Crystal	Symmetry	Case	Method	Remark	Result
cobalt disilicide (CoSi2)	Fm-3m	freestanding 0.92-nm-thick (111)-oriented thin film, atomic layers: 9, termination: Si on Co (both faces), unrelaxed first interlayer spacing: 0.77 Å, temperature: 300 K, current direction: [10-1]	r²SCAN	not checked against measurements	G_ball/W (ΔE_F = -0.2 eV) 12.6 G₀/nm; G_ball/W (ΔE_F = -0.1 eV) 12.5 G₀/nm; G_ball/W (ΔE_F = +0.1 eV) 10.0 G₀/nm; G_ball/W (ΔE_F = +0.2 eV) 8.00 G₀/nm
elemental silver (Ag)	Fm-3m	freestanding 1.74-nm-thick (110)-oriented thin film, number of atomic layers: 12, T: 300 K, transport axis: [1-10]	r²SCAN	not checked against measurements	G_ball/W (ΔE_F = -0.2 eV) 20.1 G₀/nm; G_ball/W (ΔE_F = -0.1 eV) 20.3 G₀/nm; G_ball/W (ΔE_F = +0.1 eV) 20.6 G₀/nm; G_ball/W (ΔE_F = +0.2 eV) 20.6 G₀/nm
MoP	P-6m2	free-standing 1.12 nm thick (10-10) film, 8 atomic layers, unlike faces with the top one P-terminated, with 9.7 H atoms/nm² adsorbed in an ordered layer on the top face, 300 K, current along [0001]	RPBE on rescaled r2SCAN geometries	not checked against measurements	G_ball/W (ΔE_F = -0.2 eV) 9.37 G₀/nm; G_ball/W (ΔE_F = -0.1 eV) 7.32 G₀/nm; G_ball/W (ΔE_F = +0.1 eV) 7.10 G₀/nm; G_ball/W (ΔE_F = +0.2 eV) 7.81 G₀/nm
copper dialuminide (CuAl2)	I4/mcm	freestanding 0.57-nm-thick (110)-oriented thin film, 5-layer slab, Al-terminated on both sides, outermost Al–Al interlayer spacing 1.35 Å before relaxation, ordered O adlayer on the top surface at 4.9 atoms/nm², transport along [001] at 300 K	r²SCAN	not checked against measurements	G_ball/W (ΔE_F = -0.2 eV) 2.19 G₀/nm; G_ball/W (ΔE_F = -0.1 eV) 2.23 G₀/nm; G_ball/W (ΔE_F = +0.1 eV) 3.55 G₀/nm; G_ball/W (ΔE_F = +0.2 eV) 4.29 G₀/nm
tungsten disilicide (WSi2)	I4/mmm	freestanding 0.68-nm-thick (110)-oriented thin film, thickness: 3 atomic layers, top-side adsorbate: ordered O at 5.6 atoms/nm², temperature: 300 K, transport direction: [1-1-1]	RPBE on rescaled r2SCAN geometries	not checked against measurements	width-normalized ballistic conductance 5.96 G₀/nm; Sharvin conductance per unit area 0.671 ×10¹⁵ S/m²; Sharvin conductance per unit area relative to the bulk value 4.21; relative conductivity σ/σ_bulk (constant-τ approximation, same τ for both) 2.06; ballistic conductance ratio G/G_clean (same crystallographic direction) 0.816
copper (Cu)	Fm-3m	freestanding 1.07-nm-thick (100)-oriented thin film, number of atomic layers: 6, T: 300 K, transport axis: [001]	PBEsol on rescaled r2SCAN geometries	not checked against measurements	G_ball/W (ΔE_F = -0.2 eV) 13.7 G₀/nm; G_ball/W (ΔE_F = -0.1 eV) 13.7 G₀/nm; G_ball/W (ΔE_F = +0.1 eV) 14.3 G₀/nm; G_ball/W (ΔE_F = +0.2 eV) 14.9 G₀/nm
niobium metal (Nb)	Im-3m	freestanding 0.7-nm-thick (110)-oriented thin film, number of atomic layers: 3, T: 300 K, transport axis: [1-1-1]	PBEsol on rescaled r2SCAN geometries	not checked against measurements	G_ball/W (ΔE_F = -0.2 eV) 13.7 G₀/nm; G_ball/W (ΔE_F = -0.1 eV) 13.7 G₀/nm; G_ball/W (ΔE_F = +0.1 eV) 13.6 G₀/nm; G_ball/W (ΔE_F = +0.2 eV) 13.7 G₀/nm
ruthenium aluminide (RuAl)	Pm-3m	freestanding 0.63-nm-thick (110)-oriented thin film, number of atomic layers: 3, T: 300 K, transport axis: [1-10]	RPBE on rescaled r2SCAN geometries	not checked against measurements	G_ball/W (ΔE_F = -0.2 eV) 7.51 G₀/nm; G_ball/W (ΔE_F = -0.1 eV) 7.17 G₀/nm; G_ball/W (ΔE_F = +0.1 eV) 7.23 G₀/nm; G_ball/W (ΔE_F = +0.2 eV) 6.85 G₀/nm
nickel monoaluminide (NiAl)	Pm-3m	freestanding 1.07-nm-thick (111)-oriented thin film, 13 atomic layers, Al-terminated on both sides, ordered Cl adlayer of 7.1 atoms/nm² on the top surface, T = 300 K, transport along [1-21]	PBEsol on rescaled r2SCAN geometries	not checked against measurements	width-normalized ballistic conductance 9.53 G₀/nm; Sharvin conductance per unit area 0.687 ×10¹⁵ S/m²; Sharvin conductance per unit area relative to the bulk value 0.655; relative conductivity σ/σ_bulk (constant-τ approximation, same τ for both) 0.511; ballistic conductance ratio G/G_clean (same crystallographic direction) 1.01
Ir	Fm-3m	free-standing 1.78 nm thick (111) film, 8 atomic layers, with 7.8 H atoms/nm² adsorbed in an ordered layer on the top face, 300 K, current along [1-21]	PBEsol on rescaled r2SCAN geometries	not checked against measurements	width-normalized ballistic conductance 33.3 G₀/nm; Sharvin conductance per unit area 1.46 ×10¹⁵ S/m²; Sharvin conductance per unit area relative to the bulk value 0.719; relative conductivity σ/σ_bulk (constant-τ approximation, same τ for both) 0.565; ballistic conductance ratio G/G_clean (same crystallographic direction) 0.869
ruthenium metal (Ru)	P63/mmc	freestanding 0.64-nm-thick (0001)-oriented thin film, thickness: 3 atomic layers, top-side adsorbate: ordered O at 7.9 atoms/nm², temperature: 300 K, transport direction: [11-20]	PBEsol on rescaled r2SCAN geometries	not checked against measurements	G_ball/W (ΔE_F = -0.2 eV) 9.64 G₀/nm; G_ball/W (ΔE_F = -0.1 eV) 10.1 G₀/nm; G_ball/W (ΔE_F = +0.1 eV) 10.7 G₀/nm; G_ball/W (ΔE_F = +0.2 eV) 9.47 G₀/nm
scandium trialuminide (Al3Sc)	Pm-3m	freestanding 1.89-nm-thick (111)-oriented thin film, thickness: 8 atomic layers, top-side adsorbate: ordered H at 3.5 atoms/nm², temperature: 300 K, transport direction: [1-21]	r²SCAN	not checked against measurements	width-normalized ballistic conductance 7.87 G₀/nm; Sharvin conductance per unit area 0.323 ×10¹⁵ S/m²; Sharvin conductance per unit area relative to the bulk value 0.575; relative conductivity σ/σ_bulk (constant-τ approximation, same τ for both) 0.340; ballistic conductance ratio G/G_clean (same crystallographic direction) 0.854
titanium aluminide (TiAl)	P4/mmm	freestanding 0.46-nm-thick (111)-oriented thin film, 2-atomic-layer film at 300 K, current flow parallel to [1-10], indexed in the four-atom cell setting	r²SCAN	not checked against measurements; a lower magnetic state may have been missed; magnetic here, unlike the bulk, perhaps spuriously	width-normalized ballistic conductance 4.63 G₀/nm; Sharvin conductance per unit area 0.776 ×10¹⁵ S/m²; Sharvin conductance per unit area relative to the bulk value 0.923; relative conductivity σ/σ_bulk (constant-τ approximation, same τ for both) 0.907; G↑/(G↑ + G↓) in the ballistic limit (↑ = majority spin) 43 %
Os	P63/mmc	free-standing 1.08 nm thick (0001) film, 5 atomic layers, 300 K, current along [1-100]	RPBE on rescaled r2SCAN geometries	not checked against measurements	width-normalized ballistic conductance 21.7 G₀/nm; Sharvin conductance per unit area 1.54 ×10¹⁵ S/m²; Sharvin conductance per unit area relative to the bulk value 1.38; relative conductivity σ/σ_bulk (constant-τ approximation, same τ for both) 1.08
metallic rhodium (Rh)	Fm-3m	freestanding 0.66-nm-thick (111)-oriented thin film, thickness: 3 atomic layers, top-side adsorbate: ordered O at 8 atoms/nm², temperature: 300 K, transport direction: [10-1]	PBEsol on rescaled r2SCAN geometries	not checked against measurements; functionals differ widely on its moments	width-normalized ballistic conductance 12.4 G₀/nm; Sharvin conductance per unit area 1.47 ×10¹⁵ S/m²; Sharvin conductance per unit area relative to the bulk value 0.633; relative conductivity σ/σ_bulk (constant-τ approximation, same τ for both) 0.356; G↑/(G↑ + G↓) in the ballistic limit (↑ = majority spin) 51 %; ballistic conductance ratio G/G_clean (same crystallographic direction) 0.695
nickel monosilicide (NiSi)	Pnma	freestanding 1.17-nm-thick (010)-oriented thin film, thickness: 7 atomic layers, top-side adsorbate: ordered N at 3.5 atoms/nm², temperature: 300 K, transport direction: [001]	PBEsol on rescaled r2SCAN geometries	not checked against measurements	G_ball/W (ΔE_F = -0.2 eV) 5.03 G₀/nm; G_ball/W (ΔE_F = -0.1 eV) 4.70 G₀/nm; G_ball/W (ΔE_F = +0.1 eV) 4.95 G₀/nm; G_ball/W (ΔE_F = +0.2 eV) 4.83 G₀/nm
molybdenum disilicide (MoSi2)	I4/mmm	freestanding 1.36-nm-thick (110)-oriented thin film, number of atomic layers: 6, T: 300 K, transport axis: [1-1-1]	r²SCAN	not checked against measurements	width-normalized ballistic conductance 5.04 G₀/nm; Sharvin conductance per unit area 0.287 ×10¹⁵ S/m²; Sharvin conductance per unit area relative to the bulk value 2.12; relative conductivity σ/σ_bulk (constant-τ approximation, same τ for both) 1.32
platinum (Pt)	Fm-3m	freestanding 1.11-nm-thick (110)-oriented thin film, number of atomic layers: 8, T: 300 K, transport axis: [1-10]	PBEsol	not checked against measurements	G_ball/W (ΔE_F = -0.2 eV) 25.3 G₀/nm; G_ball/W (ΔE_F = -0.1 eV) 26.7 G₀/nm; G_ball/W (ΔE_F = +0.1 eV) 24.7 G₀/nm; G_ball/W (ΔE_F = +0.2 eV) 21.4 G₀/nm
PtAl	P213	free-standing 0.49 nm thick (100) film, 4 atomic layers, both faces Al/Pt-terminated and cut 0.92 Å above the next Al/Pt layer, 300 K, current along the more conductive in-plane <100> axis	PBEsol + non-self-consistent spin-orbit coupling on rescaled r2SCAN geometries	not checked against measurements	width-normalized ballistic conductance 3.97 G₀/nm; Sharvin conductance per unit area 0.632 ×10¹⁵ S/m²; Sharvin conductance per unit area relative to the bulk value 3.20; relative conductivity σ/σ_bulk (constant-τ approximation, same τ for both) 3.66
Mo	Im-3m	free-standing 0.63 nm thick (100) film, 4 atomic layers, with 10.1 F atoms/nm² adsorbed in an ordered layer on the top face, 300 K, current along [001]	PBEsol on rescaled r2SCAN geometries	not checked against measurements	G_ball/W (ΔE_F = -0.2 eV) 8.25 G₀/nm; G_ball/W (ΔE_F = -0.1 eV) 7.57 G₀/nm; G_ball/W (ΔE_F = +0.1 eV) 7.30 G₀/nm; G_ball/W (ΔE_F = +0.2 eV) 7.45 G₀/nm
titanium trialuminide (Al3Ti)	I4/mmm	freestanding 0.79-nm-thick (101)-oriented thin film, D022 structure, 9 atomic layers, both faces Al-terminated and cut 0.87 Å above the next Al layer, 300 K, current along [010]	PBEsol on rescaled r2SCAN geometries	not checked against measurements	G_ball/W (ΔE_F = -0.2 eV) 6.04 G₀/nm; G_ball/W (ΔE_F = -0.1 eV) 4.88 G₀/nm; G_ball/W (ΔE_F = +0.1 eV) 3.75 G₀/nm; G_ball/W (ΔE_F = +0.2 eV) 3.31 G₀/nm
tantalum metal (Ta)	Im-3m	freestanding 0.23-nm-thick (110)-oriented thin film, 1 ML, T = 300 K, I ∥ [001]	RPBE on rescaled r2SCAN geometries	not checked against measurements	width-normalized ballistic conductance 8.00 G₀/nm; Sharvin conductance per unit area 2.63 ×10¹⁵ S/m²; Sharvin conductance per unit area relative to the bulk value 1.51; relative conductivity σ/σ_bulk (constant-τ approximation, same τ for both) 1.61
tantalum mononitride (TaN)	P-6m2	freestanding 1.88-nm-thick (0001)-oriented thin film, 13 atomic layers thick, Ta-terminated top and bottom, current in the [11-20] direction at 300 K	PBEsol on rescaled r2SCAN geometries	not checked against measurements; functionals differ widely on its moments	width-normalized ballistic conductance 8.82 G₀/nm; Sharvin conductance per unit area 0.366 ×10¹⁵ S/m²; Sharvin conductance per unit area relative to the bulk value 7.89; relative conductivity σ/σ_bulk (constant-τ approximation, same τ for both) 7.28
IrAl	Pm-3m	freestanding 1.06-nm-thick (110)-oriented thin film, thickness: 5 atomic layers, top-side adsorbate: ordered F at 7.9 atoms/nm², temperature: 300 K, transport direction: [1-10]	r²SCAN	not checked against measurements	width-normalized ballistic conductance 4.95 G₀/nm; Sharvin conductance per unit area 0.362 ×10¹⁵ S/m²; Sharvin conductance per unit area relative to the bulk value 1.18; relative conductivity σ/σ_bulk (constant-τ approximation, same τ for both) 0.881; ballistic conductance ratio G/G_clean (same crystallographic direction) 0.685